Relaxed structures from a DFT study of a neutral Zn atom on In's site in clean InSb(110)

They can include metastable forms and reference structures, such as a clean host or a free molecule. Learned potentials proposed many of the starting structures, and made any amorphous part.

A slab (H12In53Sb54Zn, net moment 1 μB), relaxed in r2SCAN+rVV10 with the first 24 atoms held:
120
Lattice="13.8336 0 0 0 13.0424 0 0 0 32.5" pbc="T T F"
H 0 1.01 6
H 4.611 1.01 6
H 9.222 1.01 6
H 2.306 3.898 6.024
H 6.917 3.898 6.024
H 11.528 3.898 6.024
H 0 7.532 6
H 4.611 7.532 6
H 9.222 7.532 6
H 2.306 10.419 6.024
H 6.917 10.419 6.024
H 11.528 10.419 6.024
In 0 0 7.429
In 4.611 0 7.429
In 9.222 0 7.429
Sb 2.306 4.891 7.429
Sb 6.917 4.891 7.429
Sb 11.528 4.891 7.429
In 0 6.521 7.429
In 4.611 6.521 7.429
In 9.222 6.521 7.429
Sb 2.306 11.412 7.429
Sb 6.917 11.412 7.429
Sb 11.528 11.412 7.429
In 6.916 3.149 9.664
In 2.306 3.152 9.668
In 11.528 3.151 9.668
In 2.305 9.672 9.668
In 6.916 9.674 9.669
In 11.529 9.673 9.667
Sb 0 1.522 9.77
Sb 4.611 1.52 9.771
Sb 9.223 1.521 9.771
Sb 0 8.042 9.771
Sb 4.611 8.043 9.771
Sb 9.223 8.044 9.769
Sb 2.306 4.769 11.997
Sb 6.917 4.77 11.989
Sb 11.527 4.768 11.998
Sb 2.304 11.288 11.997
Sb 6.917 11.29 11.999
Sb 11.529 11.29 11.996
In 0 6.396 12.055
In 4.611 6.398 12.056
In 9.223 6.397 12.051
In 0.001 12.919 12.054
In 4.61 12.917 12.056
In 9.223 12.917 12.056
Sb 0 1.521 14.338
Sb 4.61 1.517 14.34
Sb 9.222 1.517 14.342
In 6.916 3.146 14.302
In 11.527 3.149 14.319
In 2.306 3.151 14.319
Sb 0 8.034 14.343
Sb 4.611 8.039 14.343
Sb 9.223 8.04 14.336
In 2.304 9.667 14.316
In 6.916 9.669 14.319
In 11.53 9.668 14.313
Sb 2.306 4.771 16.64
Sb 6.916 4.772 16.615
Sb 11.527 4.765 16.643
In 4.61 6.403 16.64
In 9.223 6.399 16.627
In 13.832 6.399 16.64
Sb 2.303 11.289 16.634
Sb 6.916 11.29 16.639
Sb 11.531 11.29 16.632
In 0.001 12.923 16.629
In 4.608 12.918 16.632
In 9.224 12.916 16.634
Sb 0.007 1.523 18.92
Sb 4.61 1.514 18.925
Sb 9.22 1.51 18.929
In 6.917 3.142 18.924
Sb -0.001 8.045 18.93
Sb 4.608 8.043 18.933
Sb 9.222 8.052 18.911
In 11.526 3.145 18.969
In 2.311 3.157 18.967
In 2.305 9.678 18.962
In 6.91 9.677 18.968
In 11.53 9.68 18.961
Sb 6.908 4.777 21.223
In 0.011 6.404 21.219
In 4.604 6.426 21.238
In 9.223 6.401 21.187
In 0.008 12.934 21.212
In 4.605 12.924 21.221
In 9.201 12.925 21.23
Sb 2.314 4.761 21.293
Sb 11.532 4.766 21.287
Sb 2.305 11.273 21.296
Sb 6.903 11.265 21.31
Sb 11.528 11.303 21.277
Sb 0.015 1.557 23.507
Sb 4.595 1.556 23.517
Sb 9.207 1.563 23.526
Sb 0.014 8.059 23.523
Sb 9.241 8.1 23.463
In 6.895 3.206 23.595
Sb 4.625 7.972 23.598
In 11.559 9.726 23.649
In 2.306 3.232 23.707
In 11.532 3.182 23.661
In 2.35 9.672 23.667
In 6.885 9.675 23.693
In 0.022 5.916 25.335
Zn 4.259 6.014 25.263
In 9.33 5.97 25.27
In 0.008 12.445 25.294
In 4.611 12.443 25.305
In 9.215 12.44 25.304
Sb 6.729 5.018 25.76
Sb 2.307 11.074 26.145
Sb 11.531 11.085 26.143
Sb 11.537 4.539 26.172
Sb 2.334 4.592 26.186
Sb 6.915 11.077 26.164

A slab (H12In53Sb54Zn), relaxed in r2SCAN+rVV10 with the first 24 atoms held:
120
Lattice="13.8336 0 0 0 13.0424 0 0 0 32.5" pbc="T T F"
H 0 1.01 6
H 4.611 1.01 6
H 9.222 1.01 6
H 2.306 3.898 6.024
H 6.917 3.898 6.024
H 11.528 3.898 6.024
H 0 7.532 6
H 4.611 7.532 6
H 9.222 7.532 6
H 2.306 10.419 6.024
H 6.917 10.419 6.024
H 11.528 10.419 6.024
In 0 0 7.429
In 4.611 0 7.429
In 9.222 0 7.429
Sb 2.306 4.891 7.429
Sb 6.917 4.891 7.429
Sb 11.528 4.891 7.429
In 0 6.521 7.429
In 4.611 6.521 7.429
In 9.222 6.521 7.429
Sb 2.306 11.412 7.429
Sb 6.917 11.412 7.429
Sb 11.528 11.412 7.429
In 2.306 3.155 9.672
In 6.917 3.154 9.67
In 11.528 3.154 9.67
In 2.306 9.675 9.669
In 6.916 9.675 9.67
In 11.528 9.675 9.67
Sb 0 1.523 9.77
Sb 4.611 1.523 9.77
Sb 9.222 1.522 9.769
Sb 0 8.043 9.77
Sb 4.611 8.043 9.77
Sb 9.222 8.044 9.77
Sb 2.305 4.769 12.002
Sb 6.917 4.771 11.997
Sb 11.527 4.771 11.997
Sb 2.306 11.294 11.995
Sb 6.916 11.293 11.997
Sb 11.529 11.293 11.997
In 0 6.4 12.057
In 4.611 6.4 12.057
In 9.222 6.402 12.057
In 0 12.925 12.058
In 4.611 12.925 12.058
In 9.222 12.923 12.057
Sb -0.001 1.525 14.341
Sb 4.612 1.524 14.341
Sb 9.222 1.521 14.341
In 2.305 3.158 14.333
In 6.918 3.158 14.324
In 11.526 3.158 14.324
Sb 0 8.045 14.338
Sb 4.61 8.045 14.338
Sb 9.222 8.046 14.34
In 2.305 9.679 14.319
In 6.916 9.679 14.322
In 11.529 9.679 14.322
Sb 6.917 4.78 16.638
Sb 11.527 4.78 16.638
In 0.003 6.411 16.638
In 4.608 6.411 16.638
In 9.222 6.417 16.643
Sb 2.305 11.302 16.632
Sb 6.912 11.298 16.639
Sb 11.532 11.298 16.639
In 0 12.939 16.646
In 4.61 12.939 16.646
In 9.222 12.929 16.642
Sb 2.305 4.774 16.652
Sb 0.01 1.543 18.926
Sb 4.6 1.543 18.926
Sb 9.222 1.541 18.917
Sb 0.007 8.047 18.927
Sb 4.603 8.047 18.927
Sb 9.222 8.069 18.924
In 2.305 3.205 19.024
In 6.909 3.172 18.978
In 11.534 3.173 18.978
In 2.305 9.694 18.969
In 6.903 9.691 18.979
In 11.54 9.691 18.979
In 0.046 6.394 21.216
In 4.564 6.394 21.216
In 9.221 6.427 21.216
In 9.222 12.94 21.209
Sb 6.909 4.789 21.288
Sb 11.534 4.79 21.288
Sb 2.305 11.319 21.27
Sb 6.898 11.319 21.283
Sb 11.546 11.319 21.283
In 0.01 12.995 21.26
In 4.601 12.994 21.26
Sb 2.305 4.7 21.407
Sb 9.221 1.59 23.473
Sb 0.156 1.691 23.483
Sb 4.453 1.691 23.483
Sb 0.006 8.082 23.494
Sb 4.604 8.082 23.494
Sb 9.222 8.107 23.499
In 6.863 3.171 23.657
In 11.579 3.171 23.658
Zn 2.304 3.273 23.688
In 2.305 9.74 23.658
In 6.901 9.738 23.668
In 11.542 9.738 23.668
In 0.015 12.553 25.227
In 4.592 12.553 25.228
In 0.037 5.905 25.272
In 4.572 5.905 25.271
In 9.22 5.933 25.273
In 9.221 12.485 25.268
Sb 2.305 4.49 26.036
Sb 6.911 4.587 26.118
Sb 11.53 4.588 26.117
Sb 2.304 11.163 26.104
Sb 6.886 11.172 26.113
Sb 11.556 11.171 26.114

A slab (H12In53Sb54Zn), relaxed in r2SCAN+rVV10 with the first 24 atoms held:
120
Lattice="13.8336 0 0 0 13.0424 0 0 0 32.5" pbc="T T F"
H 0 1.01 6
H 4.611 1.01 6
H 9.222 1.01 6
H 2.306 3.898 6.024
H 6.917 3.898 6.024
H 11.528 3.898 6.024
H 0 7.532 6
H 4.611 7.532 6
H 9.222 7.532 6
H 2.306 10.419 6.024
H 6.917 10.419 6.024
H 11.528 10.419 6.024
In 0 0 7.429
In 4.611 0 7.429
In 9.222 0 7.429
Sb 2.306 4.891 7.429
Sb 6.917 4.891 7.429
Sb 11.528 4.891 7.429
In 0 6.521 7.429
In 4.611 6.521 7.429
In 9.222 6.521 7.429
Sb 2.306 11.412 7.429
Sb 6.917 11.412 7.429
Sb 11.528 11.412 7.429
In 2.306 3.155 9.67
In 6.917 3.155 9.67
In 11.528 3.154 9.67
In 2.307 9.673 9.669
In 6.917 9.673 9.668
In 11.528 9.674 9.669
Sb 0.001 1.523 9.769
Sb 4.611 1.523 9.769
Sb 9.222 1.523 9.769
Sb 0 8.042 9.77
Sb 4.612 8.041 9.773
Sb 9.223 8.042 9.77
Sb 2.306 4.773 11.996
Sb 6.918 4.772 11.997
Sb 11.529 4.768 11.999
Sb 2.307 11.292 11.994
Sb 6.917 11.292 11.993
Sb 11.529 11.293 11.995
In 0 6.403 12.061
In 4.612 6.404 12.067
In 9.225 6.403 12.061
In 0.002 12.923 12.056
In 4.613 12.924 12.056
In 9.223 12.923 12.057
Sb 0.005 1.519 14.341
Sb 4.612 1.523 14.336
Sb 9.219 1.52 14.341
In 2.308 3.16 14.323
In 6.917 3.161 14.324
In 11.53 3.15 14.324
Sb 0.001 8.047 14.341
Sb 9.223 8.048 14.341
In 2.31 9.68 14.32
In 6.915 9.681 14.32
In 11.53 9.683 14.323
Sb 4.613 8.044 14.351
Sb 2.32 4.782 16.633
Sb 6.907 4.782 16.634
Sb 11.53 4.784 16.63
In 0.012 6.41 16.641
In 9.216 6.411 16.641
Sb 2.316 11.287 16.644
Sb 6.911 11.287 16.644
Sb 11.53 11.311 16.637
In 0.016 12.932 16.646
In 4.614 12.933 16.638
In 9.212 12.933 16.647
In 4.614 6.447 16.683
Sb 0.019 1.559 18.912
Sb 4.615 1.553 18.907
Sb 9.21 1.558 18.914
Sb 0.012 8.062 18.918
Sb 9.216 8.062 18.92
In 2.321 3.214 19.002
In 6.91 3.213 19.003
In 11.532 3.173 18.964
Sb 4.613 7.954 19.045
In 2.362 9.649 18.966
In 6.868 9.648 18.966
In 11.531 9.682 18.958
In 0.051 6.399 21.2
Zn 4.618 6.434 21.203
In 9.182 6.397 21.202
In 0.013 12.952 21.195
In 4.617 12.953 21.197
In 9.22 12.95 21.197
Sb 11.533 4.8 21.268
Sb 2.446 4.896 21.252
Sb 6.785 4.896 21.253
Sb 2.313 11.3 21.262
Sb 6.918 11.299 21.263
Sb 11.533 11.313 21.264
Sb 4.616 8.035 23.308
Sb 0.026 1.595 23.47
Sb 4.618 1.596 23.472
Sb 9.208 1.595 23.47
Sb 0.017 8.103 23.47
Sb 9.22 8.104 23.471
In 11.535 3.212 23.643
In 2.323 3.273 23.586
In 6.914 3.274 23.588
In 2.361 9.706 23.642
In 6.875 9.704 23.643
In 11.536 9.732 23.645
In 4.619 6.005 25.22
In 0.017 5.959 25.272
In 9.225 5.96 25.273
In 0.022 12.48 25.257
In 4.616 12.489 25.263
In 9.213 12.48 25.257
Sb 2.334 4.606 26.096
Sb 6.905 4.61 26.097
Sb 11.537 4.599 26.12
Sb 2.321 11.11 26.112
Sb 6.912 11.112 26.11
Sb 11.534 11.139 26.109

A slab (H12In53Sb54Zn), relaxed in r2SCAN+rVV10 with the first 24 atoms held:
120
Lattice="13.8336 0 0 0 13.0424 0 0 0 32.5" pbc="T T F"
H 0 1.01 6
H 4.611 1.01 6
H 9.222 1.01 6
H 2.306 3.898 6.024
H 6.917 3.898 6.024
H 11.528 3.898 6.024
H 0 7.532 6
H 4.611 7.532 6
H 9.222 7.532 6
H 2.306 10.419 6.024
H 6.917 10.419 6.024
H 11.528 10.419 6.024
In 0 0 7.429
In 4.611 0 7.429
In 9.222 0 7.429
Sb 2.306 4.891 7.429
Sb 6.917 4.891 7.429
Sb 11.528 4.891 7.429
In 0 6.521 7.429
In 4.611 6.521 7.429
In 9.222 6.521 7.429
Sb 2.306 11.412 7.429
Sb 6.917 11.412 7.429
Sb 11.528 11.412 7.429
In 2.306 3.157 9.676
In 6.918 3.154 9.671
In 11.528 3.154 9.67
In 2.306 9.675 9.669
In 6.917 9.675 9.669
In 11.529 9.674 9.669
Sb 0 1.523 9.769
Sb 4.611 1.523 9.769
Sb 9.223 1.52 9.771
Sb 0.001 8.043 9.769
Sb 4.611 8.043 9.769
Sb 9.223 8.044 9.769
Sb 2.306 4.767 12.009
Sb 6.917 4.773 11.996
Sb 11.529 4.773 11.996
Sb 2.307 11.294 11.993
Sb 6.913 11.291 11.996
Sb 11.533 11.29 11.997
In 0.005 6.403 12.058
In 4.609 6.403 12.058
In 9.224 6.405 12.059
In 0.003 12.928 12.061
In 4.611 12.929 12.061
In 9.224 12.918 12.06
Sb 0.013 1.526 14.34
Sb 4.601 1.526 14.34
Sb 9.224 1.527 14.334
In 6.91 3.154 14.32
In 11.539 3.154 14.32
Sb 0.009 8.034 14.346
Sb 4.604 8.034 14.347
Sb 9.223 8.055 14.339
In 2.307 9.681 14.319
In 6.906 9.678 14.324
In 11.542 9.678 14.325
In 2.307 3.19 14.367
Sb 6.91 4.782 16.63
Sb 11.54 4.782 16.629
In 0.054 6.371 16.631
In 4.564 6.37 16.631
In 9.225 6.402 16.624
Sb 2.308 11.318 16.621
Sb 6.903 11.319 16.627
Sb 11.546 11.319 16.627
In 9.225 12.932 16.633
In 0.012 12.978 16.676
In 4.606 12.977 16.676
Sb 2.307 4.681 16.756
Sb 0.144 1.645 18.897
Sb 4.474 1.644 18.897
Sb 9.226 1.555 18.898
In 6.872 3.134 18.944
In 11.583 3.136 18.944
Zn 2.311 3.176 18.945
Sb 0.007 8.05 18.896
Sb 4.61 8.049 18.897
Sb 9.226 8.063 18.898
In 2.31 9.694 18.943
In 6.913 9.688 18.942
In 11.541 9.689 18.942
Sb 2.31 4.69 21.109
In 0.014 12.997 21.138
In 4.609 12.997 21.139
Sb 6.911 4.787 21.243
Sb 11.542 4.788 21.244
In 0.056 6.39 21.179
In 4.565 6.39 21.179
In 9.227 6.417 21.184
Sb 2.311 11.327 21.249
Sb 6.905 11.326 21.242
Sb 11.549 11.328 21.241
In 9.227 12.95 21.181
Sb 0.018 1.585 23.461
Sb 4.605 1.584 23.461
Sb 9.229 1.578 23.471
Sb 0.017 8.09 23.451
Sb 4.607 8.089 23.451
Sb 9.23 8.11 23.457
In 6.917 3.219 23.628
In 11.541 3.22 23.628
In 2.312 3.267 23.566
In 2.313 9.749 23.625
In 6.91 9.741 23.616
In 11.55 9.743 23.616
In 0.014 5.96 25.264
In 4.615 5.959 25.265
In 9.229 5.968 25.26
In 0.011 12.485 25.257
In 4.612 12.484 25.257
In 9.225 12.467 25.26
Sb 2.314 4.578 26.09
Sb 6.926 4.601 26.111
Sb 11.534 4.604 26.11
Sb 2.311 11.116 26.114
Sb 6.913 11.108 26.105
Sb 11.54 11.111 26.104

A slab (H12In53Sb54Zn), relaxed in r2SCAN+rVV10 with the first 24 atoms held:
120
Lattice="13.8336 0 0 0 13.0424 0 0 0 32.5" pbc="T T F"
H 0 1.01 6
H 4.611 1.01 6
H 9.222 1.01 6
H 2.306 3.898 6.024
H 6.917 3.898 6.024
H 11.528 3.898 6.024
H 0 7.532 6
H 4.611 7.532 6
H 9.222 7.532 6
H 2.306 10.419 6.024
H 6.917 10.419 6.024
H 11.528 10.419 6.024
In 0 0 7.429
In 4.611 0 7.429
In 9.222 0 7.429
Sb 2.306 4.891 7.429
Sb 6.917 4.891 7.429
Sb 11.528 4.891 7.429
In 0 6.521 7.429
In 4.611 6.521 7.429
In 9.222 6.521 7.429
Sb 2.306 11.412 7.429
Sb 6.917 11.412 7.429
Sb 11.528 11.412 7.429
In 2.306 3.189 9.702
In 6.908 3.151 9.668
In 11.538 3.151 9.668
In 2.307 9.676 9.668
In 6.906 9.675 9.671
In 11.541 9.675 9.671
Sb 0.012 1.524 9.765
Sb 4.6 1.524 9.765
Sb 9.223 1.528 9.765
Sb 0.007 8.032 9.776
Sb 4.604 8.032 9.776
Sb 9.223 8.052 9.768
Sb 6.907 4.775 11.99
Sb 11.539 4.775 11.99
In 0.054 6.361 12.047
In 4.561 6.361 12.047
In 9.224 6.392 12.041
Sb 2.307 11.311 11.981
Sb 6.901 11.313 11.986
Sb 11.547 11.313 11.986
In 9.225 12.921 12.046
Sb 2.306 4.67 12.109
In 0.013 12.969 12.087
In 4.604 12.969 12.087
Sb 9.224 1.543 14.312
Sb 0.142 1.633 14.31
Sb 4.472 1.633 14.31
In 6.87 3.122 14.292
In 11.58 3.123 14.292
Zn 2.309 3.167 14.291
Sb 0.007 8.038 14.313
Sb 4.607 8.038 14.313
Sb 9.224 8.054 14.313
In 2.308 9.684 14.293
In 6.91 9.679 14.292
In 11.54 9.678 14.292
Sb 2.308 4.689 16.459
In 0.014 12.984 16.55
In 4.606 12.984 16.55
Sb 6.91 4.788 16.588
Sb 11.541 4.788 16.588
In 0.056 6.377 16.596
In 4.563 6.376 16.595
In 9.226 6.407 16.599
Sb 2.309 11.324 16.599
Sb 6.904 11.325 16.592
Sb 11.548 11.325 16.591
In 9.226 12.937 16.595
Sb 4.604 1.55 18.871
Sb 0.016 1.55 18.871
Sb 9.227 1.55 18.878
In 2.311 3.216 18.866
In 6.914 3.179 18.914
In 11.541 3.18 18.914
Sb 0.013 8.056 18.866
Sb 4.607 8.055 18.866
Sb 9.227 8.076 18.873
In 2.311 9.703 18.918
In 6.909 9.699 18.91
In 11.546 9.699 18.91
Sb 2.31 4.791 21.222
Sb 6.921 4.796 21.238
Sb 11.533 4.796 21.238
In 0.009 6.441 21.169
In 4.613 6.441 21.17
In 9.227 6.442 21.167
Sb 2.311 11.315 21.242
Sb 6.918 11.311 21.237
Sb 11.537 11.311 21.237
In 0.006 12.964 21.161
In 4.616 12.964 21.162
In 9.228 12.953 21.164
Sb 0.005 1.582 23.46
Sb 4.617 1.582 23.46
Sb 9.228 1.578 23.459
Sb 0.008 8.104 23.466
Sb 4.616 8.104 23.466
Sb 9.229 8.105 23.465
In 2.311 3.228 23.608
In 6.924 3.227 23.62
In 11.533 3.227 23.621
In 6.922 9.749 23.624
In 11.536 9.749 23.625
In 2.312 9.752 23.627
In 0.006 5.959 25.263
In 4.618 5.959 25.263
In 9.229 5.961 25.264
In 0.004 12.485 25.264
In 4.615 12.485 25.264
In 9.226 12.482 25.265
Sb 2.312 4.589 26.103
Sb 6.924 4.594 26.112
Sb 11.533 4.594 26.112
Sb 2.31 11.121 26.117
Sb 6.92 11.119 26.113
Sb 11.533 11.118 26.114
